Within SOGGA, MgCdHg$_{2}$Se$_{4}$ (P3m1) is found to have a calculated energy gap of 0.00 eV.
Li$_{2}$AgF$_{3}$ (P-3m1) (3 GPa) was studied in AM05, where its calculated energy gap equals 2.11 eV.
Within r2SCAN, Cu$_{2}$HfSSe$_{2}$ (C2/m) (uniaxially strained by -2.4% along [010]) is found to have a calculated energy gap of 0.65 eV.
Zr2N2Te (Immm) (+2% biaxial strain in the (001) plane) was studied in r2SCANh, where its calculated energy gap equals 1.04 eV.
C$_{2}$H$_{6}$Hg (P2$_{1}$/c) (applied [001]–[010] shear of +1.12%) was studied in vdW-DF2, where its calculated energy gap equals 4.34 eV.
In$_{3}$Al$_{3}$PSb$_{5}$ (Pmm2) was studied in MS-PBEl, where its calculated energy gap equals 0.00 eV.
Rb$_{4}$HfTe$_{4}$ (I-42m) was studied in HSE06, where its calculated energy gap equals 2.81 eV.
Within HSE06, TiNb$_{2}$Ru$_{4}$Al (R-3m) (+2% biaxial strain parallel to (0001)) is found to have a calculated energy gap of 0.00 eV.
Within HSEsol, In2CAt2 (P-3m1) is found to have a calculated energy gap of 0.00 eV.
AgIn (Pm-3m) was studied in SCAN, where its calculated energy gap equals 0.00 eV.
Within PBE0, ScAgCu2F8 (I-4) (+3.6% biaxial strain in the (001) plane, other dimensions held) is found to have a calculated energy gap of 4.04 eV.
Within TASK, Al$_{2}$PAs (P3m1) is found to have a calculated energy gap of 2.67 eV.
Within HISS, CoPd$_{2}$PtS$_{6}$ (R-3) (with the lattice vectors of CoPd$_{2}$PtSe$_{6}$) is found to have a calculated energy gap of 0.00 eV.
Within N12, Zr$_{3}$AlC (Pm-3m) (-0.5% biaxial strain parallel to (001)) is found to have a calculated energy gap of 0.00 eV.
CaCrRh$_{2}$ (P4/mmm) (3 GPa) was studied in HSE06, where its calculated energy gap equals 0.00 eV.
P4Te3 (R-3m) was studied in HSE06, where its calculated energy gap equals 0.00 eV.